Computed values

formula & symmetry & system & method & remark & result \\
\hline
ScZrTe & P4/nmm & (101) face, film thickness 10.9 Å & DFT (LDA) & - & D(E) averaged from about 0.2 eV below to about 0.2 eV above EF 1.232 states/eV per atom \\
Nb5Ru6Pd & Immm & (001) face, film thickness 19.1 Å & DFT-HSE06 & - & D(E) averaged from about 0.2 eV below to about 0.2 eV above EF 0.476 states/eV per atom \\
AgCu2 & I4/mmm & - & BEEF-vdW & - & D(E) averaged from about 0.2 eV below to about 0.2 eV above EF 0.279 states/eV per atom; mean carrier speed at the Fermi energy 10.60 10⁵ m/s \\
HfZrTaS6 & Cm & two-dimensional (2D) nanosheet, 1-layer & HSE06+D3(BJ) & - & D(E) averaged from about 0.2 eV below to about 0.2 eV above EF 0.216 states/eV per atom \\
In2Al & C2/c & - & WC & - & D(E) averaged from about 0.2 eV below to about 0.2 eV above EF 0.437 states/eV per atom \\
Pt4CuSn & C2/m & - & HSE12s & - & D(E) averaged from about 0.2 eV below to about 0.2 eV above EF 0.334 states/eV per atom \\
SrMg4Ag2 & P4_2/mnm & (001) face, film thickness 6.8 Å & DFT-r2SCAN & doubtful & D(E) averaged from about 0.2 eV below to about 0.2 eV above EF 0.480 states/eV per atom \\
Ca3Mg2Al & P4/mmm & (110) surface, 5.4 Å film & mTASK & - & D(E) averaged from about 0.2 eV below to about 0.2 eV above EF 0.635 states/eV per atom \\